Computed values

r2SCAN meta-GGA gives N at the Σ13 (320)[001] symmetric tilt grain boundary in fcc Cu (most stable site, one solute atom per 0.69 nm²) a shortest N-Cu distance from the solute of 1.95 Å, a Bader charge of the N solute of -1.22 e and a Voronoi volume of the N solute of 8.2 Å³.